Calculated properties

Sr₃TiGe₂O₉ (P3̄m1) by r²SCAN → ⟨V_Bader⟩(Sr) 14.8 Å³, ⟨V_Bader⟩(Ti) 6.7 Å³, ⟨V_Bader⟩(Ge) 5.9 Å³, ⟨V_Bader⟩(O) 11.8 Å³
YCo2In (Pmma) by r²SCAN → ⟨V_Bader⟩(Y) 16.1 Å³, ⟨V_Bader⟩(Co) 14.7 Å³, ⟨V_Bader⟩(In) 27.2 Å³
BaCuTiS₃ (Cmcm) by r²SCAN → ⟨V_Bader⟩(Ba) 24.9 Å³, ⟨V_Bader⟩(Cu) 12.0 Å³, ⟨V_Bader⟩(Ti) 10.4 Å³, ⟨V_Bader⟩(S) 25.3 Å³
Rb₂U₃IrO₁₂ (R3̄m) by r²SCAN → ⟨V_Bader⟩(Rb) 31.8 Å³, ⟨V_Bader⟩(U) 14.4 Å³, ⟨V_Bader⟩(Ir) 11.9 Å³, ⟨V_Bader⟩(O) 16.5 Å³
Sc₂MnGe₂ (P4/mbm) by r²SCAN → ⟨V_Bader⟩(Sc) 11.8 Å³, ⟨V_Bader⟩(Mn) 18.5 Å³, ⟨V_Bader⟩(Ge) 24.4 Å³
BaLa₂Te₃ (Immm) by r2SCAN+rVV10 → ⟨V_Bader⟩(Ba) 27.9 Å³, ⟨V_Bader⟩(La) 25.6 Å³, ⟨V_Bader⟩(Te) 46.1 Å³
La₂SnP (Cmcm) by r2SCAN+rVV10 → ⟨V_Bader⟩(La) 24.7 Å³, ⟨V_Bader⟩(Sn) 35.1 Å³, ⟨V_Bader⟩(P) 35.1 Å³
MgZn₄Ga₄ (I4/mmm) by r²SCAN → ⟨V_Bader⟩(Mg) 6.2 Å³, ⟨V_Bader⟩(Zn) 15.8 Å³, ⟨V_Bader⟩(Ga) 19.3 Å³
TeSe (P2₁2₁2₁) by r2SCAN+rVV10 → ⟨V_Bader⟩(Te) 36.1 Å³, ⟨V_Bader⟩(Se) 33.6 Å³
LaMg₂Ru (Cmcm) by r²SCAN → ⟨V_Bader⟩(La) 26.5 Å³, ⟨V_Bader⟩(Mg) 11.6 Å³, ⟨V_Bader⟩(Ru) 43.5 Å³
PaPdSi (P3m1) by r²SCAN → ⟨V_Bader⟩(Pa) 20.6 Å³, ⟨V_Bader⟩(Pd) 20.3 Å³, ⟨V_Bader⟩(Si) 17.3 Å³
BaU₂S₅ (P2₁/c) by r²SCAN → ⟨V_Bader⟩(Ba) 25.0 Å³, ⟨V_Bader⟩(U) 19.2 Å³, ⟨V_Bader⟩(S) 25.7 Å³
ScAu₇Zn₅ (Imm2) by r²SCAN → ⟨V_Bader⟩(Sc) 11.7 Å³, ⟨V_Bader⟩(Au) 21.2 Å³, ⟨V_Bader⟩(Zn) 11.5 Å³
RbAcPd₆O₈ (Pm3̄) by r²SCAN → ⟨V_Bader⟩(Rb) 16.8 Å³, ⟨V_Bader⟩(Ac) 17.7 Å³, ⟨V_Bader⟩(Pd) 15.4 Å³, ⟨V_Bader⟩(O) 10.4 Å³
BiCuTe₂ (P2/m) by r2SCAN+rVV10 → ⟨V_Bader⟩(Bi) 26.2 Å³, ⟨V_Bader⟩(Cu) 16.0 Å³, ⟨V_Bader⟩(Te) 37.7 Å³
MnPdCl₆ (P3̄1m) by r2SCAN+U+rVV10 → ⟨V_Bader⟩(Mn) 11.2 Å³, ⟨V_Bader⟩(Pd) 12.5 Å³, ⟨V_Bader⟩(Cl) 28.5 Å³
Rb₂PH (Pnma) by r2SCAN+rVV10 → ⟨V_Bader⟩(Rb) 32.3 Å³, ⟨V_Bader⟩(P) 47.6 Å³, ⟨V_Bader⟩(H) 11.2 Å³
C₁₀H₂₈ClN₅O₁₁S (C2) by r2SCAN+rVV10 → ⟨V_Bader⟩(C) 7.1 Å³, ⟨V_Bader⟩(H) 4.4 Å³, ⟨V_Bader⟩(O) 16.3 Å³, ⟨V_Bader⟩(N) 11.1 Å³, ⟨V_Bader⟩(S) 3.6 Å³, ⟨V_Bader⟩(Cl) 35.9 Å³
Ba₂Pd₃Al₉ (C2/c) by r²SCAN → ⟨V_Bader⟩(Ba) 23.9 Å³, ⟨V_Bader⟩(Pd) 29.3 Å³, ⟨V_Bader⟩(Al) 14.6 Å³
V₅Ga₂Ge (I4/mcm) by r²SCAN → ⟨V_Bader⟩(V) 12.0 Å³, ⟨V_Bader⟩(Ga) 16.7 Å³, ⟨V_Bader⟩(Ge) 19.4 Å³
K₂SrInCl₅ (Cmc2₁) by r2SCAN+rVV10 → ⟨V_Bader⟩(K) 21.4 Å³, ⟨V_Bader⟩(Sr) 18.7 Å³, ⟨V_Bader⟩(In) 35.0 Å³, ⟨V_Bader⟩(Cl) 37.1 Å³
La₄Ni₃Ge₈ (Pmm2) by r²SCAN → ⟨V_Bader⟩(La) 21.9 Å³, ⟨V_Bader⟩(Ni) 14.5 Å³, ⟨V_Bader⟩(Ge) 22.1 Å³
Y₄Ga₅Ge₂ (P2/m) by r²SCAN → ⟨V_Bader⟩(Y) 16.8 Å³, ⟨V_Bader⟩(Ga) 24.2 Å³, ⟨V_Bader⟩(Ge) 24.0 Å³
Fe₂IrCl₈ (Cm) by r2SCAN+U+rVV10 → ⟨V_Bader⟩(Fe) 12.1 Å³, ⟨V_Bader⟩(Ir) 14.7 Å³, ⟨V_Bader⟩(Cl) 28.9 Å³